DFT results

At the DD-PBE0 on HSE06 geometries level, S_C in cubic C in Fd-3m, no. 227 (charge +1, spin 1/2, about C3v symmetry, nucleus: C with 4 C at 1.54 to 1.56 Å, 2.94 Å from the atom with the most spin, mean of 3 alike) shows an isotropic ¹³C hyperfine coupling constant of 28.6 MHz, a dipolar ¹³C hyperfine coupling constant T (A∥ = a_iso + 2T) of 0.89 MHz and a spin density integrated over the atom's Voronoi cell of 0.007 electrons. At the HSE level, a nearest-neighbor Sc_Si–Be_Si pair in 4H-SiC (4H polytype, charge 0, spin 1/2, on the quasi-cubic site of Si and the quasi-cubic site of Si, about C1 symmetry, nucleus: C with 1 C at 1.50 Å, 2 Si at 1.90 to 1.91 Å and 1 Be at 1.91 Å, with the most spin) shows an isotropic ¹³C hyperfine coupling constant of 19.4 MHz, a dipolar ¹³C hyperfine coupling constant T (A∥ = a_iso + 2T) of 25.1 MHz, a spin density integrated over the atom's Voronoi cell of 0.262 electrons, a l = 0 projected spin population in the atom's PAW sphere of 0.007 electrons and a N_p↑ − N_p↓ in the atom's PAW sphere of 0.132 electrons. According to HSE, a nearest-neighbor Zn_Al–C_O pair in alpha-Al2O3 (charge +2, spin 1/2, about C1 symmetry, nucleus: C with 2 O at 1.41 to 1.42 Å, 1 Zn at 2.11 Å and 1 Al at 2.18 Å, part of the defect and with the most spin) has an isotropic ¹³C hyperfine coupling constant of 109 MHz, a dipolar ¹³C hyperfine coupling constant T (A∥ = a_iso + 2T) of 70.8 MHz, a spin density integrated over the atom's Voronoi cell of 0.602 electrons, a l = 0 projected spin population in the atom's PAW sphere of 0.027 electrons and a N_p↑ − N_p↓ in the atom's PAW sphere of 0.356 electrons. At the PBEsol on HSE06 geometries level, a nearest-neighbor O_N–C_N pair in AlN (charge +1, spin 1/2, about C1 symmetry, nucleus: C with 4 Al at 1.91 to 2.04 Å, part of the defect and with the most spin) shows an isotropic ¹³C hyperfine coupling constant of 25.4 MHz, a dipolar ¹³C hyperfine coupling constant T (A∥ = a_iso + 2T) of 46.8 MHz and a spin density integrated over the atom's Voronoi cell of 0.524 electrons.